First-principles data

* amorphous InGaZnO₄ with a low mass density of 5.53 g cm⁻³, Zn atom (bonded to 4 O at 1.92 to 1.98 Å), defect-free, quenched sample 4: HSE06 on r²SCAN geometries (remark: such values missed their lab check; a learned potential made the glass) ⁶⁷Zn quadrupole coupling C_Q (eQV_zz/h) 16.9 MHz